DFT results

W3VS5Se3 (Pm), neutral W-on-Se antisite (site 3 of 3), 24-atom cell
functional: r2SCAN+rVV10
electronic density of states near the Fermi level (within about 0.4 eV): 0.068 states/eV per atom